Simulation summary

Compound  Space group  Functional  Magnetic moment per atom [μ_B/atom]
Na2O6RhSn  P2_1/c  DFT (r2SCAN)  0.0